Simulation summary

With optB88-vdW//rev-vdW-DF2, we obtain for CH3C-covered Al/Ir-terminated IrAl(110) (slab cell with a surface area of 1.02 nm²) (remark: not checked against measurements) an integral formation energy per adsorbate at 1.0 nm⁻², CH4(g)/H2(g) references of 1.74 eV, an integral formation energy per adsorbate at 2.0 nm⁻², CH4(g)/H2(g) references of 1.83 eV, an integral formation energy per adsorbate at 2.9 nm⁻², CH4(g)/H2(g) references of 1.92 eV, an integral formation energy per adsorbate at 4.9 nm⁻², CH4(g)/H2(g) references of 2.12 eV, an integral formation energy per adsorbate at 5.9 nm⁻², CH4(g)/H2(g) references of 2.19 eV and an integral formation energy per adsorbate at 7.8 nm⁻², CH4(g)/H2(g) references of 2.28 eV.